Formula & Space group & System & Functional & Remark & Result \\
\hline
splitting of the silicon–chlorine bond of Si(SiH$_{3}$)$_{3}$–Cl (a cluster mimicking silicon etched with a halogen) by OH⁻ in water & - & 4 additional explicit water molecules, 1 M etchant, associative mechanism & PBE0-D3(BJ)/SMD//B3LYP-D4 & this method missed its lab check; rough, as its top isn't a saddle & Gibbs energy barrier at 25 °C (largest rise from the reactants or any minimum reached first) 34.7 kJ/mol; log10 of the Eyring rate per bond in s⁻¹ (25 °C, 1 mol/L of etchant) 6.7 \\
otherwise clean GaAs(001)-c(4×4)β & - & reaction C(CH3)3* → H* + CH2C(CH3)2(g) (β-hydride elimination; the group's β H atom goes to a surface As atom that is two bonds from its site) at the two atoms of one dimer (As-C(CH3)3 and bare As), the dimer is the middle one of its block, 1.28 nm² cell & RPBE//r2SCAN+rVV10 & not checked against measurements; other bonds change too & reaction energy (to the separated products) 0.32 eV; reaction energy (to the adsorbed products, before desorption) 0.51 eV; desorption energy of the gaseous product -0.19 eV \\
cubic boron phosphide & - & interstitial C, zero net charge & PBEsol (partly with r2SCAN force constants) + T-matrix and Boltzmann transport & the same calculation in r2SCAN missed its lab check; from a small supercell, whose images affect the defect strongly; the force constants are rough & lattice thermal conductivity at 300 K (1e17 defects/cm³) 486 W/(m K); lattice thermal conductivity at 300 K (1e18 defects/cm³) 432 W/(m K); lattice thermal conductivity at 300 K (1e19 defects/cm³) 283 W/(m K); lattice thermal conductivity at 300 K (1e20 defects/cm³) 115 W/(m K) \\
Si0.5Ge0.5(100)-(2×1), with one H on each dimer atom, after adsorbing 2.4 HCl per nm² & - & 1.23 nm² cell & r2SCAN+rVV10 & a rebuilt layer, which a real surface needn't reach; one random arrangement of the alloy; this method missed its lab check on level shifts & shift of the vacuum level from the unmodified surface (against the potential deep in the slab) 0.32 eV \\
surface step RuCl2(CO)3* + H* → RuCl(CO)3* + HCl* on the Al/Ru-terminated (110) face of RuAl & - & - & RPBE//rev-vdW-DF2 & the barrier may be too low, as DFT didn't follow the whole path; the saddle is mainly another motion than the bond's breaking & activation barrier from the separately adsorbed reactants 1.35 eV \\
amorphous Ga-Zn-O with Ga:Zn = 1:1 & - & O atom (of a hydroxyl; neighbours Ga at 1.86 Å (which has 5 O), Zn at 1.94 Å (4 O); H at 0.983 Å; 0.98 Å from the defect) at interstitial H (charge -1; as a hydroxyl; nearest metals Zn at 2.4 Å, Ga at 2.5 Å, Ga at 2.6 Å, Zn at 2.7 Å and Ga at 3.0 Å) & LAK on r2SCAN geometries & such values missed their lab check; a learned potential made the glass; metals trap two of the electrons; includes a lasting rearrangement of the glass; the sign means little, as η is near 1 & quadrupole coupling C_Q of ¹⁷O 5.64 MHz; field-gradient asymmetry η 0.97 \\
gaseous BH(OH)2 & - & name: dihydroxyborane & binary-encounter-Bethe (BEB) theory on Hartree-Fock orbitals with an ωB97M-V threshold & not checked against measurements & total electron-impact ionization cross section at 15 eV 0.221 Å²; total electron-impact ionization cross section at 20 eV 1.11 Å² \\
unpassivated Si(100) with a p(2×2) buckled-dimer reconstruction & - & reaction AlCl3 → AlCl2* + Cl* (dissociative adsorption), in-plane supercell area of 1.18 nm² & r2SCAN+rVV10 & - & change in the cell's outward dipole (with the products adsorbed, from the surface before the step) -0.51 e Å \\
unmodified ruthenium (10-10) & - & ordered monolayer of the thiol C8H18S (R-SH → RS* + ½ H2, R = octyl) & optB88-vdW on rev-vdW-DF2 geometries & this kind of calculation missed its lab check & packing density with the lowest energy per molecule (out of 3.49 and 4.36) 4.36 molecules/nm² \\
an O vacancy near the interface of GeO2 on Ge(111) & - & 3.0 Å into the amorphous GeO2 from interface 1, at a site bonded to 2 Ge & HISS & one site in one model; shallow levels aren't counted & stable charge across the gap of Ge 0.00 e \\
hexagonal lanthanum oxide & - & vacancy–Zr complex (V$_{\mathrm{O}}$–Zr$_{\mathrm{La}}$), charge +3, on the O site with 4 La at 2.37 to 2.45 Å, atom: O with 1 Zr at 2.17 Å and 4 La at 2.65 to 2.83 Å, 2.2 Å from the defect & DFT-r2SCAN & - & Bader charge of O (ground state) -1.41 e; change in the Bader charge of O (from the perfect crystal) 0.03 e \\
bare Ta(110) & - & surface Ta atom (bonded to 2 H and 10 Ta, and to Si of the adsorbate; 0.1 Å above the adsorbate-free surface's top heavy atom; one of 2 alike) beside reacted trisilylamine (split into H3NSi3 (on Ta) and 6 × H (on Ta)), coverage 0.81 per nm² & r2SCAN on r2SCAN+rVV10 geometries & other products may be lower & Bader charge of Ta (ground state) 0.46 e; Bader charge of Ta (with the core hole, counting its charge) -0.32 e; range of the initial-state Ta 4f7/2 shifts over the like atoms (highest less lowest) 0.16 eV \\
gaseous NbO2Br & - & name: bromodioxoniobium & G0W0@ωB97X-D3(BJ)//ωB97X-D3(BJ) & not checked against measurements & binding energy of occupied level 7 (counted from the highest, with levels of like energy grouped) 13.7 eV; binding energy of occupied level 8 (counted from the highest, with levels of like energy grouped) 14.1 eV; binding energy of occupied level 9 (counted from the highest, with levels of like energy grouped) 23.8 eV; binding energy of occupied level 10 (counted from the highest, with levels of like energy grouped) 27.7 eV \\
H2O, assisted by H$_{3}$PO$_{4}$, cleaving the Si-Si bond of SiF$_{2}$-Si in water on an edge of a ten-atom silicon cluster capped with H modelling a (100) surface & - & 3 additional explicit water molecules, 1 M etchant, associative mechanism & ωB97M-V/C-PCM//B3LYP-D4 & this method missed its lab check & Gibbs energy barrier at 25 °C (largest rise from the reactants or any minimum reached first) 98.2 kJ/mol; log10 of the Eyring rate per bond in s⁻¹ (25 °C, 1 mol/L of etchant) -4.4 \\
bare TiO$_{2}$(110) in the rutile structure & - & ordered monolayer of the alcohol C8H18O (R-OH → RO* + H*, R = octyl, H* on a surface anion), 5.23 molecules/nm², 2 per cell & BEEF-vdW on rev-vdW-DF2 geometries & not checked against measurements; sensitive to the slab's thickness; protons moved, so the layer isn't quite the equation's product & reaction energy per molecule (from the uncoated surface and the gas, negative if favourable) -1.00 eV \\
hydroxylated β-Ga2O3(010), with 5.8 terminal OH and 5.8 bridging OH per nm² & - & surface Ga atom (bonded to 3 O, and to N of the adsorbate; 1.6 Å below the adsorbate-free surface's top heavy atom) beside the adsorbed product of the step OH* + N2H4 → NHNH2* + H2O, coverage 0.73 per nm² & PBEsol ΔSCF on r2SCAN+rVV10 geometries & its lab check passed, but had no case like this; its calibration, in a metal, may not carry over; the product may have lower forms & core-level Ga 2p3/2 binding energy (from the vacuum level of the adsorbate-free surface, calibrated to one measured line) 1122.17 eV \\
wurtzite GaN & P63mc & B on Ga's site next to Cd on Ga's site, charge -1, C1 symmetry, local vibrational mode: the 4th highest of 7, in a phonon gap & DFT-r2SCAN & its lab check passed, but had no case like this & harmonic wavenumber 495 cm-1; harmonic wavenumber (¹⁰B in place of ¹¹B at the defect's B) 502 cm-1; harmonic wavenumber (¹⁵N in place of ¹⁴N at an N 1.71 Å from the defect's B) 489 cm-1 \\
CCH$_{2}$CHCCCHCHC* + O* -> CCHCHCCCHCHC* + OH* on Ir (100) & - & - & rev-vdW-DF2 & this method missed its lab check; a much lower path may exist & activation barrier from the separately adsorbed reactants 1.36 eV \\
OH/NH-terminated β-Si$_{3}$N$_{4}$(0001) (6.0 and 6.0 nm⁻², respectively) & - & etch step (*N)2(*NH)SiF + HF(g) + NH3(g) → (*N)2SiF2···*NH2 + NH3(g) (HF adding across the Si-N back bond (to *NH), with NH3 as the proton's relay), surface area of 1.50 nm² per cell & ωB97M-V//r2SCAN+rVV10 & not checked against measurements; the surface is metastable, as it has a lower form & reaction energy (from the separated reactants to the separated products) 0.30 eV; reaction energy (from the separated reactants to the adsorbed products, before desorption) -0.45 eV; desorption energy of the gaseous product 0.75 eV \\
otherwise H-terminated Ge(001)-(2×1) & - & reaction SiH2Cl2(g) → SiH2Cl* + Cl* (dissociative adsorption; SiH2Cl goes to the Ge atom and Cl to the Ga atom) at the two atoms of one dimer (bare Ge and bare Ga), A = 2.56 nm² per surface cell & rev-vdW-DF2//r2SCAN+rVV10 & r2SCAN+rVV10 missed its lab check on barriers & activation barrier (from the adsorbed state) 0.51 eV; transition-state energy (relative to the separated reactants) 0.08 eV; reverse barrier 1.25 eV; overall barrier (largest rise from any state to a later one) 0.51 eV \\
HZO (HfZrO$_{4}$) & Pc, monoclinic & H–W complex (H$_{\mathrm{i}}$–W$_{\mathrm{Hf}}$), polar orthorhombic phase, Hf and Zr in alternate (001) planes, charge -2, spin 1/2, about C1 symmetry, nucleus: Zr with 7 O at 2.03 to 2.35 Å, 3.76 Å from the atom with the most spin & DFT-HSE06 & hardly checked against measurements for such a metal; the isotropic part is numerically unsure by about 3 MHz; the isotropic part lacks core polarization & principal ⁹¹Zr hyperfine value (smallest in size) -7.21 MHz; principal ⁹¹Zr hyperfine value (middle in size) -7.43 MHz; principal ⁹¹Zr hyperfine value (largest in size) -9.36 MHz \\
the gas-phase dissociation Sc(OH)(OEt)2 → Sc(OEt)2 + OH & - & - & r2SCAN-D4//ωB97X-D3(BJ) & not checked against measurements & bond dissociation energy at 0 K 5.26 eV \\
short-circuited IrO$_{2}$(100)/Hf$_{0.5}$Zr$_{0.5}$O$_{2}$(001)/IrO$_{2}$(100) capacitor with a polar Pca2_1 film and O-terminated electrodes & - & 8 cation planes thick, ordered alloy, rutile IrO2 strained to fit the film, abrupt single-domain model, polarization counted from cubic fluorite, with 1/2 O removed and 1/2 F added for each outermost cation at its top interface, polarized toward the top interface & TASK on r2SCAN+rVV10 geometries & not checked against measurements; an electrode reconstructed; the film became distorted at an interface; the reference film became distorted at an interface & shift of the top interface's electron barrier from the stoichiometric interface's 0.11 eV \\
Mo2C & Pbcn & V on Mo's site, rich limits set by the pure elements or spontaneous vacancies, ignoring other compounds & optB86b-vdW on r2SCAN geometries & not checked against measurements & solution energy (Mo-rich, V from bulk V) -0.65 eV; solution energy (C-rich, V from bulk V) -0.93 eV \\
a-Na$_{2}$Si$_{2}$O$_{5}$ & - & reaction Na-O + NH3 → Na-NH2 + H-O of one molecule with one Na-O bond, site: one bond selected for low TS energy, length: 2.27 Å, attacked Na neighbours: 4 O, leaving O neighbours: 1 Si + 3 Na, angles to the bond at O: 88°, 120°, 139° & rev-vdW-DF2 on r2SCAN+rVV10 geometries & not checked against measurements; a learned potential made the glass; other bonds change too; the search is unsure in glasses with a metal; includes a lasting rearrangement of the glass & energy of the molecule beside the bond before it reacts (relative to the free gas and the empty glass) -0.66 eV \\
unmodified aluminum (111) & - & ordered monolayer of the amine C4H11N (R-NH2 → RNH2*, R = butyl), 3.63 molecules/nm², 1 per cell & r2SCAN+rVV10 on rev-vdW-DF2 geometries & not checked against measurements; a thicker slab binds a little more weakly & reaction energy per molecule (from the uncoated surface and the gas, negative if favourable) -0.99 eV \\
gas-phase dissociative electron attachment e⁻ + Cu(nacnac)(C2H4) → Cu(C2H4)⁻ (as loosely held pieces) + nacnac & - & nacnac: N,N'-dimethyl-2,4-pentanediiminato & r2SCAN-D4//ωB97X-D3(BJ) & not checked against measurements & thermochemical threshold energy at 0 K 4.03 eV \\
hafnium oxide (HfO$_{2}$) & Pca2$_{1}$, orthorhombic & H–Al complex (H$_{\mathrm{i}}$–Al$_{\mathrm{Hf}}$), charge -1, spin 1/2, about C1 symmetry, nucleus: O with 4 Hf at 2.10 to 2.27 Å, 2.27 Å from the atom with the most spin & r2SCAN on HSE06 geometries & this charge is never the stable one; the electron may be partly the host's own; in a test radical the isotropic part was over 25% off the all-electron value & isotropic ¹⁷O hyperfine coupling a -18.9 MHz; axial ¹⁷O hyperfine coupling b (A∥ = a + 2b) -6.98 MHz \\
amorphous mixed oxide of indium, gallium and zinc in the atomic proportions 1:4:1 & - & O atom (bonded to 1 In and 2 Ga; 2.55 Å from the defect) at an O vacancy holding one H (charge -1; as H on metal; the missing O was bonded to 3 Ga; nearest metals Ga at 1.7 Å, Ga at 1.7 Å, Ga at 1.7 Å, Ga at 3.5 Å and Ga at 3.7 Å) & DFT-r2SCAN & such values missed their lab check; a learned potential made the glass; metals trap two of the electrons, and in HSE06 such forms are almost never as stable as charge +1 & quadrupole coupling C_Q of ¹⁷O 6.43 MHz; field-gradient asymmetry η 0.25 \\
association complex formed by Mo(CH$_{3}$)Cl$_{3}$ and Al(CH$_{3}$)$_{3}$ in the gas phase before they exchange ligands to yield Mo(CH$_{3}$)$_{2}$Cl$_{2}$ and Al(CH$_{3}$)$_{2}$Cl & - & multiplicity = 3 & ωB97X-D3(BJ) & - & Mo-Cl distance (bond that the reaction breaks) 2.31 Å; Mo-Cl Mayer bond order (bond that the reaction breaks) 0.84; Al-C distance (bond that the reaction breaks) 2.01 Å; Al-C Mayer bond order (bond that the reaction breaks) 0.81; Mo-C distance (bond that the reaction forms) 2.63 Å; Mo-C Mayer bond order (bond that the reaction forms) 0.28 \\
clean NiO(100) surface & - & reaction Ni* + 2 HCl(g) + 2 pyridine(g) → Ni vacancy holding 2 H + NiCl2(py)2(g) (py = pyridine) at a top Ni atom (originally bonded to 5 O), surface area of 1.38 nm² per cell & r2SCAN+rVV10 & not checked against measurements; a structure isn't fully relaxed; another spin state is close in energy & overall reaction energy per atom removed -2.04 eV \\
amorphous mixed oxide of indium, gallium and zinc in the atomic proportions 5:1:3 & - & O atom (bonded to 1 In, 1 Ga and 2 Zn; to 1 Ga and 2 Zn without the defect; 2.92 Å from the defect) at an O vacancy holding two H (charge +2; as one H on metal and a hydroxyl; the missing O was bonded to 2 In and 2 Zn; nearest metals In at 1.9 Å, Zn at 2.1 Å, Zn at 2.2 Å, In at 2.6 Å and Zn at 3.7 Å) & DFT-r2SCAN & not checked against measurements; a learned potential made the glass; without the cell's charged background, about 0.2 eV higher per unit of positive charge; with the core hole its sign may differ & initial-state O 1s binding-energy shift (relative to its element's mean in the defect-free film) 0.70 eV; initial-state O 1s binding-energy shift (relative to the same atom without the defect) 0.24 eV \\